Calculated properties

## tetragonal Ga2SiS (space group No. 122)
LDA results
formation energy: -0.30 eV atom⁻¹

## rhombohedral BaAgCuSi (space group No. 160)
r2SCAN results
formation energy: -0.21 eV atom⁻¹

## BaCd2Ge2 (space group I4/mmm)
BEEF-vdW results
formation energy: -0.35 eV atom⁻¹

## orthorhombic SnS2 (space group No. 33)
r2SCAN+D3(BJ)-ATM results
formation energy: -0.48 eV atom⁻¹
experiment: SnS2 (P-3m1): formation enthalpy = -40 kcal/mol (298 K)

## MgZnCdSe2Te (space group Cm)
SCAN+rVV10 results
remark: doubtful: it includes the strain energy of another functional's geometry
formation energy: -0.77 eV atom⁻¹

## tetragonal Zr3Pd4As4 (space group No. 121)
MS1 results
formation energy: -0.83 eV atom⁻¹

## rhombohedral BaLiCu2 (space group No. 160)
HSE06 results
formation energy: 0.01 eV atom⁻¹

## tetragonal TiRh4Al3 (space group No. 139)
r2SCAN+SOC results
formation energy: -1.11 eV atom⁻¹

## orthorhombic Sn2CAs4 (space group No. 41)
r2SCAN results
formation energy: 0.42 eV atom⁻¹

## hexagonal TaWIr6 (space group No. 187)
LDA results
formation energy: -0.54 eV atom⁻¹

## tetragonal VNO (space group No. 109)
HSE06 results
remark: doubtful: it includes the strain energy of another functional's geometry
formation energy: -1.37 eV atom⁻¹

## rhombohedral Cd2Hg3Te5 (space group No. 160)
r2SCAN+D3(BJ)-ATM+SOC results
formation energy: -0.34 eV atom⁻¹

## TiPt3S3Se5 (space group Pm)
vdW-DF3-opt1 results
remark: doubtful: it includes the strain energy of another functional's geometry
formation energy: -0.60 eV atom⁻¹

## tetragonal HfCu (space group No. 129)
PBEsol results
formation energy: -0.16 eV atom⁻¹

## orthorhombic SnHg3STe3 (space group No. 25)
r2SCAN results
formation energy: -0.13 eV atom⁻¹

## hexagonal Sc3Pd2Zn3 (space group No. 189)
LDA results
remark: doubtful: it includes the strain energy of another functional's geometry
formation energy: -0.57 eV atom⁻¹

## rhombohedral Hf2RhAl3 (space group No. 166)
MACE-MPA-0 (machine-learned potential) results
formation energy: -0.69 eV atom⁻¹

## tetragonal CsCuGe2 (space group No. 131)
r2SCAN results
formation energy: 0.42 eV atom⁻¹

## hexagonal LiBeAs (space group No. 186)
r2SCAN results
formation energy: -0.56 eV atom⁻¹

## hexagonal TaTi3C2N2 (space group No. 187)
PBEsol+SOC results
remark: doubtful: it includes the strain energy of another functional's geometry
formation energy: -1.22 eV atom⁻¹

## CdGa2Se4 (space group P-42m)
PET-OMAD-S+D3(BJ) (machine-learned potential) results
formation energy: -0.52 eV atom⁻¹

## rhombohedral Na2RuBr6 (space group No. 148)
PBEsol results
remark: doubtful: it includes the strain energy of another functional's geometry
formation energy: -0.95 eV atom⁻¹

## tetragonal In4NPSb2 (space group No. 82)
SG4 results
formation energy: 0.06 eV atom⁻¹

## trigonal Mg2Ga2S2Se3 (space group No. 164)
rVV10 results
formation energy: -1.00 eV atom⁻¹